Calculated properties

compound	space group	theory	calculated band gap E_g [eV]
NaCuS (sodium copper sulfide)	P6_3/mmc, No. 194	HSE06	1.6
Ge5Si3Y4	C2, No. 5	HSE06	0.0